{"compound": "VSiO(PO₄)₂(100) surface", "space_group": "P4/ncc", "system": "half a plane of O termination above P, half a plane of O, O, O, VSiO, O, O, 2 O, P, P, 2 O and O, from the bulk band edges", "method": "r²SCAN+U", "ionization energy [eV]": 8.88}
{"compound": "ScₓIn₁₋ₓN (x = 0.754)", "space_group": "Fm3̄m", "system": "random alloy", "method": "r²SCAN", "volume [Å³/atom]": 11.7}
{"compound": "gallium nitride (GaN)", "system": "fluorine at an interstitial site next to lithium incorporated on the gallium sublattice", "method": "r²SCAN", "remark": "Li_Ga–F_i(+1) can rearrange into a lower defect; Li_Ga–F_i can rearrange into a lower defect; F_i can rearrange into a lower defect", "binding energy (positive if they attract) (Li_Ga(0) + F_i(+1) → Li_Ga–F_i(+1)) [eV]": 1.97}
{"compound": "gallium(III) oxide (Ga₂O₃)", "space_group": "C2/m", "system": "Beᵢ diffusion, β-phase, +2 charge state", "method": "HSE", "migration barrier (along [0 1 0]) [eV]": 0.85}
{"compound": "NaDyNiWO₆(100) surface", "space_group": "P2₁", "system": "O termination above O, O and Dy", "method": "r²SCAN+U", "surface energy [J/m2]": 1.27}
{"compound": "BaGeSiS₄", "space_group": "P2₁/m", "system": "missing sulfur atom, site 4f at 0.29 0.5 0.59", "method": "r²SCAN+rVV10 with HSE06 band edges", "remark": "further charges may be stable", "unpaired electrons (charge +2)": 0.00, "unpaired electrons (charge 0)": 0.00, "unpaired electrons (charge -1)": 1, "unpaired electrons (charge -2)": 0.00}
{"compound": "Y₂BiO₅(102) surface", "space_group": "P2₁/c", "system": "half a plane of Y termination above YBi", "method": "r²SCAN", "work function [eV]": 3.33}
{"compound": "A-site-ordered perovskite calcium copper ruthenate", "system": "neutral missing calcium atom, Ca-rich", "method": "r²SCAN", "unrelaxed formation energy [eV]": 6.62, "change of net moment [μB]": 2}